Compound, System, Functional, "Average anion displacement during polarization switching, measured against the cations [Å]", Average effective charge carried by an anion during switching [e]
"polar o-phase ZrO2 (Pca21, No. 29) with Se at an anion-site fraction of 1.56%", "Zr32O63Se simulation cell under stress-free conditions, homogeneous 180° switching through the Pbcm structure with oxygen crossing the metal-atom planes", r2SCAN+rVV10, 0.661, -2.04